| crystal | space group | case | functional | remark | result |
|---|---|---|---|---|---|
| ordered MgCl<sub>1.5</sub>Br<sub>0.5</sub> | P3m1, #156 | - | PBE+D3(BJ) | - | lowest optical-branch frequency at the BZ center (negative for an imaginary mode) 25.99 1/cm; direction-averaged optical dielectric constant 3.030 |
| Mg3Sb2 | P-3m1 | +0.5% biaxial strain in the (11-20) plane | PET-OMat-S (machine-learned potential) | without LO-TO splitting | maximum zone-center phonon frequency (no LO-TO splitting) 236 1/cm |
| AsAl<sub>2</sub>BN<sub>4</sub> | Cm, #8 | - | r2SCAN+rVV10 | - | average electron effective mass 1.10 m_0 |
| Y<sub>2</sub>TaNbO<sub>8</sub> | P-4m2, #115 | (100) plane strained biaxially by -1.5%, remaining dimensions unchanged | PBEsol | - | mean nearest-neighbour (NN) spacing 1.992 Å; shortest center-to-vertex distance in the O coordination polyhedron 1.941 Å; maximum first-shell O–neighbour separation r<sub>max</sub> 2.125 Å |